compound, symmetry, functional, magnetic moment per atom [μB/atom]
K3NbO4, I-42m, DFT (r2SCAN), 0.00
niobium oxydiiodide (NbOI2), "C2, no. 5", rev-vdW-DF2, 0.00
LiNbS2, P63/mmc, HSE06+D3, 0.00
lead fluoride iodide (PbIF), "P4/nmm, no. 129", vdW-DF-cx, 0.00
potassium tricyanomethide (KC4N3), "P-1, no. 2", DFT (r2SCAN), 0.00
NaRhGe, "I-42m, no. 121", DFT (r2SCAN), 0.00
Gd2Ru5Ga9, I4/mmm, DFT (r2SCAN), 0.00
NaCl-type scandium monobismuthide, -, DFT (r2SCAN), 0.00